First-principles data

crystal, symmetry, case, functional, remark, isotropic part of the ⁷⁵As hyperfine interaction [MHz], "b(⁷⁵As) (anisotropic hf term, A∥ = a + 2b) [MHz]"
GaAs, -, "pair made of a B-on-Ga substitution and a Ga monovacancy (B_Ga–V_Ga), charge -1, spin 1, about Cs symmetry, nucleus: As with 4 Ga at 2.45 to 2.48 Å, 6.87 Å from the atom with the most spin, mean of 2 alike", PBEsol on HSE06 geometries, the isotropic part lacks core polarization; in a test radical the isotropic part was over 25% off the all-electron value, 7.78, 7.87
diamond-cubic Ge, Fd-3m, "As on Ge's site next to a vacancy of Ge, at the measured lattice, charge -2, spin 1/2, about Cs symmetry, nucleus: As with 3 Ge at 2.47 to 2.48 Å, part of the defect, 3.52 Å from the atom with the most spin", r2SCAN on HSE06 geometries, probably depends on the cell's size; sensitive to the k-mesh; the isotropic part lacks core polarization; in a test radical the isotropic part was over 25% off the all-electron value, 3.09, 0.65
4H-SiC, P63mc, "As on Si's site next to vanadium (V, which isn't a vacancy) on Si's site, 4H polytype, charge 0, spin 1, on the hexagonal site of Si and the quasi-cubic site of Si, about Cs symmetry, nucleus: As with 4 C at 1.89 to 1.94 Å, part of the defect, 3.17 Å from the atom with the most spin", DD-PBE0 on HSE06 geometries, the isotropic part lacks core polarization, 80.1, 2.32
rutile GeO2, "P4_2/mnm, no. 136", "pair made of an As-on-Ge substitution and an As-on-Ge substitution (As_Ge–As_Ge), charge +1, spin 1/2, about C2v symmetry, nucleus: As with 6 O at 1.88 to 2.01 Å, part of the defect and with the most spin", HSE06 hybrid DFT, this charge is never the stable one; the isotropic part lacks core polarization; in a test radical the isotropic part was over 25% off the all-electron value, 7844, 4.36